Li2TlSn (Fm-3m) / DFT-r2SCAN / density: 6.87 g cm⁻³ / decomposition energy ΔE_d (compound minus competing phases): 23 meV atom⁻¹ / crystal binding energy relative to isolated atoms: 2.41 eV atom⁻¹ / DOS at the Fermi level: 0.32 per eV per atom
grattarolaite (Fe3O3(PO4)) / r2SCAN+U / density: 4.03 g cm⁻³ / decomposition energy ΔE_d (compound minus competing phases): 6 meV atom⁻¹; vs measured: density = 4.06 g/cm³ (single crystal, 298 K, X-ray diffraction)
KAlTe2 (I4/mcm) / r2SCAN+rVV10 / density: 4.21 g cm⁻³ / crystal binding energy relative to isolated atoms: 3.37 eV atom⁻¹
CsNi3HgS2 (R-3m) / DFT-r2SCAN / density: 5.70 g cm⁻³ / crystal binding energy relative to isolated atoms: 3.54 eV atom⁻¹ / DOS at the Fermi level: 0.427 per eV per atom